Formula	Case	Functional	Remark	Result
isolated Sc⁰–Mo⁰ atom pair	lowest electronic state found, head-on collision, by centre-of-mass energy	scalar-relativistic Hartree-Fock	not checked against measurements	minimum interatomic separation R_min in a collision at 10 eV 1.595 angstrom; minimum interatomic separation R_min in a collision at 30 eV 1.321 angstrom; minimum interatomic separation R_min in a collision at 100 eV 1.040 angstrom; minimum interatomic separation R_min in a collision at 300 eV 0.809 angstrom; minimum interatomic separation R_min in a collision at 1000 eV 0.577 angstrom; minimum interatomic separation R_min in a collision at 3000 eV 0.3953 angstrom
SiF4–NiSi(010) adsorption system (nickel/silicon surface termination, Miller indices in the b < a < c setting)	-	r²SCAN+rVV10//rev-vdW-DF2	the same calculation in rev-vdW-DF2 missed its lab check on binding energies	harmonic free energy of adsorption at 10 Pa and 200 °C 0.80 eV; harmonic free energy of adsorption at 10 Pa and 300 °C 1.01 eV; harmonic free energy of adsorption at 10 Pa and 400 °C 1.22 eV
CHNH2 on Si-terminated NiSi2(111)	-	rev-vdW-DF2	this method missed its lab check	E_form (ref. CH4(g), NH3(g), H2(g)) 1.48 eV
Ru/Mo(110) (single adatom, 1.5% biaxial tensile strain)	-	DFT-PBEsol	not checked against measurements	E_d (hopping, easiest direction) 0.728 eV